Simulation summary

* LaAg (space group Pnma): r²SCAN transport spin polarization (negative if minority spins dominate) 0.00 %, lowest Drude plasma frequency in any crystal direction 2.13 eV, plasma frequency maximized over polarization directions 2.56 eV, ρ × λ 31.2 10⁻¹⁶ Ω m², ρλ along the best axis 29.4 10⁻¹⁶ Ω m², highest ρλ among the transport axes 32.3 10⁻¹⁶ Ω m²
* orthorhombic FeGaAl (space group No. 47): r²SCAN transport spin polarization (negative if minority spins dominate) 0.00 %, lowest Drude plasma frequency in any crystal direction 1.32 eV, plasma frequency maximized over polarization directions 2.16 eV, ρ × λ 76.4 10⁻¹⁶ Ω m², ρλ along the best axis 61.3 10⁻¹⁶ Ω m², highest ρλ among the transport axes 116.7 10⁻¹⁶ Ω m²
* cubic Laves phase LaAl2: r²SCAN transport spin polarization (negative if minority spins dominate) 0.00 %, lowest Drude plasma frequency in any crystal direction 3.84 eV, plasma frequency maximized over polarization directions 3.84 eV, ρ × λ 16.0 10⁻¹⁶ Ω m², ρλ along the best axis 16.0 10⁻¹⁶ Ω m², highest ρλ among the transport axes 16.0 10⁻¹⁶ Ω m²
* Zr2CoAl3 (space group R-3m): r²SCAN transport spin polarization (negative if minority spins dominate) 0.00 %, lowest Drude plasma frequency in any crystal direction 2.31 eV, plasma frequency maximized over polarization directions 2.96 eV, ρ × λ 23.4 10⁻¹⁶ Ω m², ρλ along the best axis 17.7 10⁻¹⁶ Ω m², highest ρλ among the transport axes 27.9 10⁻¹⁶ Ω m²
* Co2HfGa (space group Fm-3m): r²SCAN transport spin polarization (negative if minority spins dominate) 0.00 %, lowest Drude plasma frequency in any crystal direction 3.87 eV, plasma frequency maximized over polarization directions 3.87 eV, ρ × λ 19.2 10⁻¹⁶ Ω m², ρλ along the best axis 19.2 10⁻¹⁶ Ω m², highest ρλ among the transport axes 19.2 10⁻¹⁶ Ω m²
* triclinic Fe4Al3 (space group No. 1): r²SCAN transport spin polarization (negative if minority spins dominate) 0.00 %, lowest Drude plasma frequency in any crystal direction 1.15 eV, plasma frequency maximized over polarization directions 1.62 eV, ρ × λ 35.6 10⁻¹⁶ Ω m², ρλ along the best axis 29.7 10⁻¹⁶ Ω m², highest ρλ among the transport axes 51.3 10⁻¹⁶ Ω m²
* orthorhombic ZrFeAl (space group No. 38): r²SCAN transport spin polarization (negative if minority spins dominate) 3 %, lowest Drude plasma frequency in any crystal direction 2.25 eV, plasma frequency maximized over polarization directions 2.48 eV, ρ × λ 22.3 10⁻¹⁶ Ω m², ρλ along the best axis 20.1 10⁻¹⁶ Ω m², highest ρλ among the transport axes 26.2 10⁻¹⁶ Ω m²
* cubic Fe2MoAl (space group No. 225): r²SCAN transport spin polarization (negative if minority spins dominate) 0.00 %, lowest Drude plasma frequency in any crystal direction 4.21 eV, plasma frequency maximized over polarization directions 4.21 eV, ρ × λ 12.7 10⁻¹⁶ Ω m², ρλ along the best axis 12.7 10⁻¹⁶ Ω m², highest ρλ among the transport axes 12.7 10⁻¹⁶ Ω m²
* GdDy3Ni4 (space group Pm): r²SCAN transport spin polarization (negative if minority spins dominate) 3 %, lowest Drude plasma frequency in any crystal direction 2.80 eV, plasma frequency maximized over polarization directions 3.76 eV, ρ × λ 16.2 10⁻¹⁶ Ω m², ρλ along the best axis 13.8 10⁻¹⁶ Ω m², highest ρλ among the transport axes 23.0 10⁻¹⁶ Ω m²
* orthorhombic SrNiAl4 (space group No. 63): r²SCAN transport spin polarization (negative if minority spins dominate) 0.00 %, lowest Drude plasma frequency in any crystal direction 3.42 eV, plasma frequency maximized over polarization directions 6.08 eV, ρ × λ 16.3 10⁻¹⁶ Ω m², ρλ along the best axis 10.6 10⁻¹⁶ Ω m², highest ρλ among the transport axes 28.3 10⁻¹⁶ Ω m²
* orthorhombic TiWSi (space group No. 62): r²SCAN transport spin polarization (negative if minority spins dominate) 0.00 %, lowest Drude plasma frequency in any crystal direction 2.71 eV, plasma frequency maximized over polarization directions 3.63 eV, ρ × λ 19.4 10⁻¹⁶ Ω m², ρλ along the best axis 15.4 10⁻¹⁶ Ω m², highest ρλ among the transport axes 25.3 10⁻¹⁶ Ω m²
* Cu3Au-type Ni3In: r²SCAN transport spin polarization (negative if minority spins dominate) 10 %, lowest Drude plasma frequency in any crystal direction 4.52 eV, plasma frequency maximized over polarization directions 4.52 eV, ρ × λ 11.4 10⁻¹⁶ Ω m², ρλ along the best axis 11.4 10⁻¹⁶ Ω m², highest ρλ among the transport axes 11.4 10⁻¹⁶ Ω m²